DFT results

Task: estimate the HSE06 on r2SCAN geometries result for an In atom (bonded to 5 O; 3.54 Å from the defect) at an O vacancy holding one H (charge -1; as H on metal; the missing O was bonded to 1 In, 1 Ga and 1 Zn; nearest metals Ga at 1.4 Å, In at 1.7 Å, Zn at 2.2 Å, Zn at 3.3 Å and In at 3.5 Å) in amorphous InGaZnO4 (a-InGaZnO4) (remark: such values missed their lab check, which had only other elements; a learned potential made the glass; metals trap two of the electrons, and in HSE06 such forms are almost never as stable as charge +1).
Answer: ¹¹⁵In quadrupolar coupling constant C_Q -198 MHz

Q: What does DFT (r2SCAN) give for ZnO (P63mc) with F on 2.78% of the O sites (1.2×10²¹ cm⁻³) (periodic array of neutral dopants, at the undoped r2SCAN lattice, no spin-orbit coupling) (remark: the same calculation in HSE06 missed its lab check)?
A: The optical effective mass for E ∥ c (pure host, rigid bands, equal electron count) is 0.457 m₀ and the in-plane (⊥ c) electron optical mass for the rigid-band host at equal carrier concentration is 0.477 m₀.

Q: What does CCSD(T)//ωB97X-D3(BJ) give for the gas-phase dissociative ionization e⁻ + AlMe(OiPr) → Al(OiPr) + CH3⁺ + 2 e⁻ (remark: not checked against measurements)?
A: The Eth (thermochemical, 0 K) is 11.15 eV.

Task: estimate the PBEsol on rescaled r2SCAN geometries result for a freestanding 0.57-nm-diameter nanowire oriented along the [100] direction of gold (Fm-3m, No. 225) (6 atoms per period) (remark: not checked against measurements; partly reconstructed from the ideal cut).
Answer: excess energy with respect to bulk at 0 K 1.020 eV per atom and (E − E_bulk)/A at 0 K (A the nominal surface area) 1.35 J m⁻²

Q: What does r2SCAN+rVV10 give for the reaction MoCl5 → MoCl4* + Cl* at a full inhibitor layer of butanethiol (bound by BuSH → C4H9S* + H*; 5.1 per nm²), less one molecule per cell, on bare TiSi2 (C54) (001) (cell footprint 1.57 nm²) (remark: not checked against measurements; the slab has a lower form)?
A: The reaction energy before product desorption, relative to the separated reactants is -1.03 eV.

Q: What does PBEsol ΔSCF on r2SCAN+rVV10 geometries give for a C atom (bonded to F, and to 3 Cu of the surface) of intact adsorbed CF on bare Cu(111) surface (at a coverage of 1.14/nm²) (remark: its lab check passed, but had no case like this)?
A: The binding energy Eb of the carbon 1s level with respect to the Fermi energy after calibration to one experimental line is 284.90 eV.

Q: What does LC-ωPBE-D3(BJ)/SMD//B3LYP-D4 with no outer waters give for [Zn(H2O)6]²⁺ + NO3⁻ = [Zn(NO3)(H2O)5]⁺ + H2O (aqueous) (ligand, in any protonation state: nitrate) (remark: the same calculation in ωB97M-V/SMD missed its lab check; the method's mean absolute error on like measurements is 8.8 log units)?
A: The lg K for complex formation at 25 °C is -0.1.

Task: estimate the binary-encounter-Bethe (BEB) theory on Hartree-Fock orbitals with an ωB97M-V threshold result for gaseous SnH(NH2)2 (name: diamidohydridotin) (remark: not checked against measurements).
Answer: total ionization cross section at an incident electron energy of 50 eV 9.24 Å², total ionization cross section at an incident electron energy of 70 eV 9.56 Å², total ionization cross section at an incident electron energy of 100 eV 9.13 Å², total ionization cross section at an incident electron energy of 200 eV 7.07 Å², total ionization cross section at an incident electron energy of 500 eV 4.07 Å² and total ionization cross section at an incident electron energy of 1000 eV 2.45 Å²

Task: estimate the rev-vdW-DF2 result for the reaction Al(EtCp)* → Al* + (EtCp)* on Al/Ni-terminated NiAl(110).
Answer: breaking Al-C bond distance at the TS 3.50 Å, imaginary frequency of the transition state (magnitude, rigid slab) 36 cm⁻¹, net Bader charge of the adsorbate at the transition state 0.02 e and zero-point energy contribution to the forward activation barrier -0.10 eV

Task: estimate the HSE06 on r2SCAN geometries result for ZnO (hexagonal, P63mc) with 2.78% Sr occupancy on the Zn site (1.2×10²¹ cm⁻³) (periodic neutral impurities, r2SCAN lattice of the undoped host, spin-orbit coupling neglected) (remark: not checked against measurements).
Answer: relative conduction band velocity at EF assuming one electron per dopant (doped over undoped, with the dopant-array band-folding correction) 1, unfolded CB spectral weight at EF assuming 1 e⁻ per dopant 95 %, Sr contribution to the conduction band at the energy reached by filling it with one electron per dopant 0.5 % and percentage contribution of the replaced atom to the undoped conduction band, at the level it would fill to if each dopant gave one electron 1.3 %

Task: estimate the LC-ωPBE-D3(BJ)/SMD//B3LYP-D4 result for the aqueous oxidation of the Si-Si bond of Si(OH)3-SiH3 (a cluster model of silicon) by H2O2 with HF (3 further explicit waters, etchant at 1 mol/L, its parts already together, multistep oxidation) (remark: this method missed its lab check).
Answer: overall free-energy barrier ΔG‡ (25 °C, largest climb from the reactants or any earlier minimum) 118.4 kJ/mol and log10 of the Eyring rate constant per bond (s⁻¹) at 25 °C and 1 M preassociated etchant -7.9

Task: estimate the HSE06 ΔSCF on r2SCAN+rVV10 geometries result for a C atom (bonded to 3 H and N; one of 2 alike) of intact adsorbed 1,3-dimethylimidazol-2-ylidene on a-HfO2 (6.7 OH/nm²) (at a coverage of 0.84/nm²) (remark: its lab check passed, but had no case like this; one small patch, and a learned potential made the glass).
Answer: C 1s core-electron binding energy (CEBE) from the adsorbate-free substrate's vacuum level on a scale anchored to one measured line 291.03 eV

Task: estimate the r2SCAN+rVV10 with HSE06 band edges result for Er incorporated on the W sublattice in 2H-tungsten diselenide (remark: this method missed its lab check).
Answer: most positive thermodynamically stable charge state 0.00 e

Q: What does harmonic transition-state theory on rev-vdW-DF2 give for SiICH3(a) → CH3(a) + SiI(a) at the Si-terminated TaSi2(10-12) surface (remark: this method missed its lab check on barriers; the surface itself rearranges)?
A: The 200 °C forward rate constant, log10(k/s⁻¹) is 3.6, the 300 °C forward rate constant, log10(k/s⁻¹) is 5.1, the 400 °C forward rate constant, log10(k/s⁻¹) is 6.1 and the log₁₀(k_−1/s⁻¹), reverse step, per site with θ = 1 for each reacting adsorbate, T = 300 °C is 2.0.

Q: What does LAK on r2SCAN geometries give for 3.0×10²¹ cm⁻³ In-doped SiC (polytype 4H, P63mc, C-site dopant fraction 6.25%) (r2SCAN cell dimensions of the dopant-free crystal, periodic neutral dopants, h site 4-fold coordinated by Si, local point group 3m, spin-orbit effects excluded) (remark: not checked against measurements; another form is close in energy, and other methods may prefer it)?
A: The theoretical mean energy of the lowest majority-spin In p level in the gap (above the valence band edge) is 2.08 eV, the theoretical bottom of the lowest majority-spin In p level in the gap (above the valence band edge) is 1.41 eV, the theoretical top of the lowest majority-spin In p level in the gap (above the valence band edge) is 2.72 eV, the filling of the lowest majority-spin In p level in the gap is 87 % and the share on In of the lowest majority-spin In p level in the gap is 33 %.

Task: estimate the r2SCAN-D4//ωB97X-D3(BJ) result for the electron-induced heterolytic cleavage S3 → S2⁺ + S⁻ in the gas phase (parent molecule: trisulfur) (remark: not checked against measurements).
Answer: Eth (thermochemical, 0 K) 10.12 eV